Simulation summary

At the r2SCAN+rVV10 level, SnHfCa2N4 (R-3m, No. 166) shows an atomic volume of 12.9 Å³/atom.

At the r2SCAN level, Be2MoNb2C4 (R-3m, No. 166) shows an atomic volume of 9.6 Å³/atom.

At the r2SCAN level, Na5Sb (Pmmn) shows an atomic volume of 32.6 Å³/atom.

At the r2SCAN level, perovskite LuGaO3 (Pnma) shows an atomic volume of 10.7 Å³/atom.